Compound	Case	Functional	Length of the Si-C bond before it breaks [Å]
otherwise hydrogen-covered 4H-SiC(11-20)	reaction CH3* → CH3(g) (desorption of a radical) at a surface Si atom, H adsorbed on a neighbouring C atom, 1.07 nm² slab cell	r²SCAN+rVV10	1.88